Simulation summary

PBEsol predicts that B-doped wurtzite Ga0.75Sc0.25N with B on 8.33% of cation sites (zero stress, one Ga32Sc12B4N48 special quasirandom structure (SQS)) (remark: the same calculation in HSE06 missed its lab check) has a computed electronic band gap (counting any defect levels) of 1.89 eV. ωB97M-V/SMD//B3LYP-D4 with no outer waters predicts that [TeO(HO2)(OH)4]- in aqueous media (octahedral, singlet, ligand bound by 1 O, protonated at O; ligand, in any protonation state: peroxide) has a Te partial atomic charge (IAO) of 2.76 e, an intrinsic atomic orbital (IAO) charge of the HO2 ligand of -0.54 e, a mean partial charge per coordinated hydroxide in the intrinsic atomic orbital basis of -0.52 e, an IAO partial charge on the oxo oxygen of -1.15 e and a net atomic charge of the most positive H from IAO population analysis of 0.423 e. ωB97M-V/SMD//B3LYP-D4 predicts that the second transition state in the aqueous cleavage of the Si-O bond of Si(OSiH3)3-OH (a cluster model of SiO2) by HF with HCl (3 further explicit waters, etchant at 1 mol/L, its parts already together, associative path; at this point: H transfer) has a Si–O(leaving group) Wiberg bond index of 0.66, a charge of the central Si in Knizia's intrinsic atomic orbital scheme of 1.91 e and an IAO charge on the leaving O of -0.84 e. ωB97M(2)//PBE0-D3(BJ) predicts that the gas-phase reaction SiI4 → SiI2 + I2 (remark: not checked against measurements) has a ΔrH(298 K) of 280.5 kJ mol⁻¹. PBEsol (partly with r2SCAN force constants) + T-matrix and Boltzmann transport gives Ag on Ga's site in wurtzite GaN (P63mc) (charge -2, no free-carrier scattering, 1e20 defects/cm³) (remark: the same calculation in r2SCAN missed its lab check on dopants that give free carriers) an average phonon-defect relaxation rate 1/τ at 1 THz, mass mismatch only of 0.015 ns⁻¹, an average phonon-defect relaxation rate 1/τ at 1.5 THz, mass mismatch only of 0.086 ns⁻¹, an average phonon-defect relaxation rate 1/τ at 2 THz, mass mismatch only of 0.32 ns⁻¹, an average phonon-defect relaxation rate 1/τ at 3 THz, mass mismatch only of 2.9 ns⁻¹, an average phonon-defect relaxation rate 1/τ at 4 THz, mass mismatch only of 24 ns⁻¹ and an average phonon-defect relaxation rate 1/τ at 6 THz, mass mismatch only of 15 ns⁻¹. RPBE ΔSCF on r2SCAN+rVV10 geometries predicts that a Cl atom (bonded to Si and Co of the surface) of reacted GeCl4 (split into Cl3Ge (on Co and Si) and Cl (on Co and Si)) on CoSi2(111) (bare, Si-Co-Si termination) (areal coverage of 0.91 per square nanometer) (remark: not checked against measurements; other products may be lower) has a ΔBE(Cl 2p3/2) vs. Cl bonded to Ge in GeCl4(g) (adsorbate-free surface work function Φ added) of -2.51 eV. detailed balance with unit sticking on optB88-vdW//rev-vdW-DF2 predicts that AlH2Cp adsorbed on Al/Ir-terminated IrAl(110) (remark: the same calculation in rev-vdW-DF2 missed its lab check on binding energies; a bond is so stretched that an adsorbate may be little more than its pieces) has a log10(kd/s⁻¹) for desorption at 200 °C of -19.3, a log10(kd/s⁻¹) for desorption at 300 °C of -12.6 and a log10(kd/s⁻¹) for desorption at 400 °C of -7.8. PBE0-D3(BJ)//ωB97X-D3(BJ) predicts that the gas-phase dissociative ionization e⁻ + RhCp(CO)(PF3) → RhCp(PF3)⁺ + CO + 2 e⁻ (remark: not checked against measurements) has a minimum energy thermochemically required for the reaction at 0 K of 9.27 eV. rev-vdW-DF2 predicts that CH3CH2SH on clean Co(0001) (not dissociated, surface concentration 1.19E14 cm-2) (remark: at best metastable, as a reacted form is lower in r2SCAN+rVV10) has a shortest S_ads–Co_surf bond distance of 2.19 Å. ωB97M-V//ωB97X-D3(BJ) gives the gas-phase ion-pair formation e⁻ + WO(OMe) → WO⁻ + OCH3⁺ (rearranged) + e⁻ (remark: not checked against measurements) a minimum energy thermochemically required for the reaction at 0 K of 10.47 eV. scalar-relativistic LDA predicts that the isolated neutral I–Hf diatomic system (lowest electronic state found, relative to the separated-atom limit) (remark: not checked against measurements) has a two-body interaction energy at 0.9 Å separation of 455.4 eV and a two-body interaction energy at 1 Å separation of 292.0 eV. rev-vdW-DF2 predicts that an ordered monolayer of the phosphonic acid C11H25O3P (R-PO(OH)2 → RPO3H* + ½ H2, R = undecyl) on bare Mo(110) (4.09 molecules per nm², 2 per cell) (remark: this kind of calculation missed its lab check; such tilts were far too large) has an average tilt of the tails away from the perpendicular to the surface of 43 °. transition-state theory on PBE0-D3(BJ) gives the gas-phase reaction Se(tBu)2 → SeH(tBu) + Me2C=CH2 (remark: not checked against measurements) a lg(k∞/s⁻¹) at T = 200 °C of -8.0, a lg(k∞/s⁻¹) at T = 300 °C of -4.1 and a lg(k∞/s⁻¹) at T = 400 °C of -1.3. r2SCAN+rVV10 predicts that BCl3 on the Ge(100)-(2×1):Cl surface, one Cl on every dimer atom (not dissociated, surface concentration 0.78E14 cm-2) has a surface deformation energy of 0.00 eV, an adsorbate distortion energy of 0.00 eV, an interaction energy (E_int) of the distorted fragments, adsorbate and surface of -0.25 eV, a nonlocal dispersion contribution to the adsorption energy of -0.18 eV, a ΔE_ZPE on adsorption of 0.01 eV and a highest-frequency harmonic mode of the adsorbate of 948 1/cm. PBE0-D3(BJ)//ωB97X-D3(BJ) gives gaseous BBr3 (name: boron tribromide) (remark: not checked against measurements) a vertical electron affinity of 0.42 eV, an adiabatic electron affinity Eea of 0.96 eV and a VDE (anion) of 2.00 eV. r2SCAN+rVV10//rev-vdW-DF2 gives CH3NCH2(ads) on HfN(100) with Hf/N termination (remark: the same calculation in rev-vdW-DF2 missed its lab check on binding energies; the program warned about an electronic state) a harmonic Gibbs free energy of adsorption at 10 Pa and 200 °C of -1.18 eV, a harmonic Gibbs free energy of adsorption at 10 Pa and 300 °C of -0.93 eV and a harmonic Gibbs free energy of adsorption at 10 Pa and 400 °C of -0.67 eV. HSE06 + Boltzmann transport with a constant relaxation time gives BaPb (Cmcm) (r2SCAN structure, axes c < a < b) (remark: the same calculation in r2SCAN missed its lab check on Hall coefficients for a constant mean free path; a component's sign depends on the scattering that is assumed; so anisotropic that a polycrystal's value can lie far from the mean) a low-field ordinary Hall constant at 295 K for a field applied along the a direction (positive if hole-like) of -36.7 ×10⁻¹⁰ m³/C, an ordinary low-field Hall coefficient RH for B ∥ b at 295 K (negative for electrons) of 6.56 ×10⁻¹⁰ m³/C, an ordinary Hall coefficient R0 in the low-field limit (T = 295 K, H ∥ c, negative for electrons) of -27.9 ×10⁻¹⁰ m³/C and a directionally averaged low-field Hall coefficient R0 at T = 295 K of -19.4 ×10⁻¹⁰ m³/C. r²SCAN predicts that chlorine interstitial migration in copper (Fm-3m) (rate-limiting transition state for 3D diffusion, Cl adjacent to 4 Cu) has a lower vibrational energy ħω of Cl perpendicular to the migration path (host atoms fixed) of 45 meV and a higher vibrational energy ħω of Cl perpendicular to the migration path (host atoms fixed) of 45 meV. rev-vdW-DF2 gives NiCp2 adsorbed on Ru(0001), with a full layer of H in fcc hollows (coverage 0.99 per nm², intact) (remark: not checked against measurements) an E_ads (negative for stable adsorption) of -0.71 eV. r2SCAN ΔSCF on r2SCAN+rVV10 geometries gives a C atom (in C12H31AlN3; bonded to 3 H and C; 1.6 Å above the adsorbate-free surface's top heavy atom; one of 3 alike) of reacted Al(NEt2)3 (turned into C12H31AlN3 (with H from the slab, on O)) on α-cristobalite SiO2 (101) with silanol number αOH = 4.9 nm⁻² (single silanols) (areal coverage of 0.61 per square nanometer) (remark: its lab check passed, but had no case like this; other products may be lower) a C 1s core ionization energy (relative to the vacuum level of the surface with no adsorbate, calibrated using one experimental peak) of 290.04 eV. rev-vdW-DF2 predicts that the reaction Ta(NH3)F4* → Ta(NH2)F4* + H* on N-terminated ε-TaN(10-11) has a d(N–H) at the transition state for the bond being cleaved of 1.30 Å, a magnitude of the imaginary frequency at the transition state in the rigid-slab approximation of 1307 1/cm, a Bader charge on the adsorbate in the transition state (net) of -0.45 e and a ZPE correction to the forward barrier of -0.15 eV. ωB97M-V/C-PCM//B3LYP-D4 gives the rupture by HF in an aqueous medium of the germanium-germanium bond in the Ge(GeH3)(SiH3)(OH)-GeH3 cluster used to model SiGe (microsolvated by 3 additional H2O, c(etchant) = 1 mol/L, direct path without an adduct) (remark: this method missed its lab check) a Gibbs free energy of association of the separated reactants into the reactant complex at 25 °C of 23.7 kJ mol⁻¹, a transition-state free energy relative to infinitely separated reactants at 25 °C (Ge–F bond forms as Ge–Ge bond breaks, with 2 H transfers) of 141.3 kJ mol⁻¹ and a free energy of the product complex with respect to the isolated reactants at 25 °C of 13.5 kJ mol⁻¹. r2SCAN+rVV10 gives polar orthorhombic (Pca21) Hf0.5Zr0.5O2 with Ga on 6.25% of the cation sites and compensating vacancies on 1.56% of the O sites ((001) film at +1% biaxial strain, one quasi-random Hf15Zr15Ga2O63 cell) a Z*(Ga), mean of 3.47 e, a Z*(Hf), mean of 5.21 e, a Z*(Zr), mean of 5.29 e and a Z*(O), mean of -2.61 e. PBE0-D3(BJ)//ωB97X-D3(BJ) predicts that the gas-phase dissociative ionization e⁻ + ZnEt2(py) → ZnEt(py)⁺ + C2H5 + 2 e⁻ (py: pyridine) (remark: not checked against measurements) has a minimum energy thermochemically required for the reaction at 0 K of 7.27 eV.